The (013) surface plane of Ir2Si in Pnma, No. 62 was studied in DFT (r2SCAN), where its vacuum work function equals 5.21 eV.
Within DFT (r2SCAN), the (11-2) surface of BaPd2Bi2 in P21/m is found to have a vacuum work function of 3.67 eV.
The (331) surface plane of cubic Laves phase Ni2Hf (no spin) was studied in DFT (r2SCAN), where its vacuum work function equals 3.97 eV.
Within r2SCAN+rVV10, the (201) surface plane of Bi2TlCa in P4/mmm, No. 123 is found to have a vacuum work function of 3.80 eV.
Within DFT (r2SCAN), the (110) surface plane of Ag4Cu3 in I4/mmm, No. 139 is found to have a vacuum work function of 4.31 eV.
The (110) surface of Ca2Pt2Ga in C2/c was studied in DFT (r2SCAN), where its vacuum work function equals 2.50 eV.
Within DFT (r2SCAN), the (100) surface of Sc2Ni2Sn in P4/mbm (no spin) is found to have a vacuum work function of 3.32 eV.
Within DFT (r2SCAN), the (11-20) surface plane of Sn3CuZr5 in P63/mcm, No. 193 is found to have a vacuum work function of 4.20 eV.